Computed values

PET-MAD-S 1.6 (machine-learned potential) gives a 2D form of Hf3ZrS4Te4 [Pm, monoclinic] (1-layer slab) (remark: doubtful: it includes the strain energy of another functional's geometry) a formation enthalpy of -1.4 eV per atom.
In the lab, Mo2C (phase not stated) shows a formation enthalpy of -11 kcal/mol (298 K, combustion calorimetry). PBEsol predicts that Mo2C [P-31m, trigonal] has a formation enthalpy of -0.2 eV per atom.
LAK predicts that Zr2PtNi [Pmn21] (remark: doubtful: it includes the strain energy of another functional's geometry) has a formation enthalpy of -0.8 eV per atom.
PBEsol predicts that Ti3PdNi3P4 [Pm, monoclinic] has a formation enthalpy of -1.0 eV per atom.
vdW-DF-cx predicts that TiNiGeSi [Pmn21] (remark: doubtful: it includes the strain energy of another functional's geometry) has a formation enthalpy of -0.4 eV per atom.
PET-OMat-S (machine-learned potential) gives Zr2FePd [P4/mmm, tetragonal] (remark: doubtful: it relaxed to a cell whose proportions differ from the given one's by over 8%) a formation enthalpy of -0.4 eV per atom.
HSE06 gives Ba3MnSb2O6 [P-3m1, trigonal] (remark: doubtful: it includes the strain energy of another functional's geometry) a formation enthalpy of -2.0 eV per atom.
MACE-MPA-0+D3(BJ) (machine-learned potential) gives a 2D form of In8TeS2Se5 [Pm, monoclinic] (1-layer slab) a formation enthalpy of -0.4 eV per atom.